Simulation summary

NbTa2C3 [C2/m, #12], (100) surface, film thickness 13.3 Å by r²SCAN (remark: doubtful: it includes the strain energy of another functional's geometry) → specific surface energy 1.55 J/m^2
Cu3Ni [R-3m, #166], (11-20) surface, film thickness 3.7 Å by LDA → WF 4.85 eV
ZnBaAsF [P4/nmm, #129], (100) surface, film thickness 4.2 Å by PBE → EA 2.96 eV
ZnHgCdTe3 [Imm2, #44], (010) surface, film thickness 4.5 Å by SevenNet-l3i5 (machine-learned potential) → specific surface energy 0.11 J/m^2
beta-Si3N4 [P63/m, #176], gallium incorporated on the silicon sublattice, with 8.33% gallium by HSE06 (remark: doubtful: the moment doesn't fit the electron count, so bands are partly filled on this k-mesh) → computed largest eigenvalue gap in the neighborhood of the Fermi level 5.004 eV, computed occupied-unoccupied gap 0.000 eV, total spin moment per cell 0.500 μ_B, largest local spin magnetic moment μ_spin 0.241 μ_B; vs expt.: undoped Si3N4 (amorphous): band gap = 5.0 eV (approximate value)
α-GeTe, gold incorporated on the germanium sublattice, 25% Au-doped, under -1.6% (0001) epitaxial strain by LDA → computed occupied-unoccupied gap 0.000 eV
VNb3N4 [P-6m2, #187], carbon incorporated on the nitrogen sublattice (next to 6 Nb), with 25% carbon by WC → electronic DOS in a window of about ±0.4 eV centered on the Fermi energy 0.372 states/eV per atom
rhombohedral Al4C3 [R-3m, #166], (11-20) surface, film thickness 6.7 Å by BLYP → computed energy band gap 1.53 eV; vs expt.: bulk Al4C3 (R-3m): band gap = 2.0 eV (approximate value)